At the r2SCAN + SOC level, holes in Cu$_{2}$Sb (dicopper antimonide) (#129) (remark: The undoped crystal's own electrons and holes change the coefficient by 10 μV/K or more up to 10²¹ per cm³ at 300 K, up to 10²¹ at 600 K and up to 10²¹ at 900 K, and the second set's often at heavier doping and lower temperature too. Those values hang on the overlap, and on giving electrons and holes the same relaxation time. r2SCAN can close a real gap) shows a Seebeck coefficient at 300 K and a carrier concentration of 1e+18 cm⁻³ of 2 μV K⁻¹, a Seebeck coefficient at 300 K and a carrier concentration of 1e+19 cm⁻³ of 2 μV K⁻¹, a Seebeck coefficient at 300 K and a carrier concentration of 1e+20 cm⁻³ of 2 μV K⁻¹ and a Seebeck coefficient at 300 K and a carrier concentration of 1e+21 cm⁻³ of 2 μV K⁻¹.
According to r2SCAN + SOC, electron transport in Al$_{2}$AuCuO$_{4}$ (#187) (remark: The undoped crystal's own electrons and holes change the coefficient by 10 μV/K or more up to 10¹⁸ per cm³ at 900 K, and the second set's often at heavier doping and lower temperature too. Those values hang on the gap, and on giving electrons and holes the same relaxation time. r2SCAN usually makes a gap too narrow. HSE06 gives these bands a gap of 2.11 eV) has a Seebeck coefficient at 300 K and a carrier concentration of 1e+18 cm⁻³ of -484 μV K⁻¹, a Seebeck coefficient at 300 K and a carrier concentration of 1e+19 cm⁻³ of -289 μV K⁻¹, a Seebeck coefficient at 300 K and a carrier concentration of 1e+20 cm⁻³ of -118 μV K⁻¹ and a Seebeck coefficient at 300 K and a carrier concentration of 1e+21 cm⁻³ of -26 μV K⁻¹.
At the r2SCAN + SOC level, holes in Y2ScIn3Te6 (C2/m) (remark: The undoped crystal's own electrons and holes change the coefficient by 10 μV/K or more up to 10¹⁹ per cm³ at 300 K, up to 10¹⁹ at 600 K and up to 10²⁰ at 900 K, and the second set's often at heavier doping and lower temperature too. Those values, of which some even have their sign reversed, hang on the overlap, and on giving electrons and holes the same relaxation time. r2SCAN can close a real gap. HSE06 gives these bands no gap) shows a Seebeck coefficient at 300 K and a carrier concentration of 1e+18 cm⁻³ of -31 μV K⁻¹, a Seebeck coefficient at 300 K and a carrier concentration of 1e+19 cm⁻³ of -21 μV K⁻¹ and a Seebeck coefficient at 300 K and a carrier concentration of 1e+20 cm⁻³ of 25 μV K⁻¹.
At the r2SCAN + SOC level, holes in SeO2 (P212121) (remark: The holes are so heavy that they may hop rather than move in bands, which the calculation assumes) shows a Seebeck coefficient at 300 K and a carrier concentration of 1e+18 cm⁻³ of 836 μV K⁻¹, a Seebeck coefficient at 300 K and a carrier concentration of 1e+19 cm⁻³ of 637 μV K⁻¹, a Seebeck coefficient at 300 K and a carrier concentration of 1e+20 cm⁻³ of 439 μV K⁻¹ and a Seebeck coefficient at 300 K and a carrier concentration of 1e+21 cm⁻³ of 242 μV K⁻¹.
At the r2SCAN + SOC level, electron transport in rhombohedral barium carbodiimide shows a Seebeck coefficient at 300 K and a carrier concentration of 1e+18 cm⁻³ of -470 μV K⁻¹, a Seebeck coefficient at 300 K and a carrier concentration of 1e+19 cm⁻³ of -276 μV K⁻¹, a Seebeck coefficient at 300 K and a carrier concentration of 1e+20 cm⁻³ of -107 μV K⁻¹ and a Seebeck coefficient at 300 K and a carrier concentration of 1e+21 cm⁻³ of -22 μV K⁻¹.
According to HSE06 + SOC, electron transport in Ca$_{3}$SeO$_{6}$ (#148) has a Seebeck coefficient at 300 K and a carrier concentration of 1e+18 cm⁻³ of -450 μV K⁻¹, a Seebeck coefficient at 300 K and a carrier concentration of 1e+19 cm⁻³ of -257 μV K⁻¹, a Seebeck coefficient at 300 K and a carrier concentration of 1e+20 cm⁻³ of -96 μV K⁻¹ and a Seebeck coefficient at 300 K and a carrier concentration of 1e+21 cm⁻³ of -26 μV K⁻¹.
At the r2SCAN + SOC level, holes in 3R-molybdenum(IV) selenide (#160) (remark: The undoped crystal's own electrons and holes change the coefficient by 10 μV/K or more up to 10¹⁸ per cm³ at 900 K, and the second set's often at heavier doping and lower temperature too. Those values hang on the gap, and on giving electrons and holes the same relaxation time. r2SCAN usually makes a gap too narrow. HSE06 gives these bands a gap of 1.37 eV) shows a Seebeck coefficient at 300 K and a carrier concentration of 1e+18 cm⁻³ of 484 μV K⁻¹, a Seebeck coefficient at 300 K and a carrier concentration of 1e+19 cm⁻³ of 288 μV K⁻¹, a Seebeck coefficient at 300 K and a carrier concentration of 1e+20 cm⁻³ of 116 μV K⁻¹ and a Seebeck coefficient at 300 K and a carrier concentration of 1e+21 cm⁻³ of 44 μV K⁻¹.
At the HSE06 + SOC level, electrons in MgZn2O3 (Cc) shows a Seebeck coefficient at 300 K and a carrier concentration of 1e+18 cm⁻³ of -339 μV K⁻¹, a Seebeck coefficient at 300 K and a carrier concentration of 1e+19 cm⁻³ of -156 μV K⁻¹ and a Seebeck coefficient at 300 K and a carrier concentration of 1e+20 cm⁻³ of -43 μV K⁻¹.